Simulation summary

cubic scandium sesquioxide (space group Ia-3), zirconium atom occupying a scandium lattice site neighboring an oxygen-site vacancy, charge -1, on the Sc site with 6 O at 2.08 to 2.16 Å, atom: Sc with 5 O at 2.05 to 2.27 Å, 2.1 Å from the defect / PBEsol ΔSCF on r2SCAN geometries (remark: such values missed their lab check, which had only other elements; less sure, as charge may have moved towards the hole) / scandium 2p core-electron binding energy minus its value at the same site in the defect-free lattice -2.04 eV / ΔEB(Sc 2p) relative to the perfect-crystal Sc site average -2.06 eV
MgO (magnesium monoxide), sodium atom occupying a magnesium lattice site neighboring a scandium atom occupying a magnesium lattice site, charge 0, atom: Sc with 6 O at 2.08 to 2.13 Å, part of the defect / HSE06 ΔSCF on r2SCAN geometries (remark: such values missed their lab check, which had only other elements) / Sc 2p XPS chemical shift vs. Sc on the Mg site (q = +1) -0.45 eV
ordered Hf0.5Zr0.5O2 (space group Pc), scandium atom occupying a hafnium lattice site neighboring an yttrium atom occupying a zirconium lattice site, polar orthorhombic phase, Hf and Zr in alternate (001) planes, charge 0, atom: Sc with 7 O at 2.08 to 2.26 Å, part of the defect / HSE06 ΔSCF on r2SCAN geometries (remark: such values missed their lab check, which had only other elements) / Sc 2p XPS chemical shift vs. Sc on the Hf site (q = -1) 0.05 eV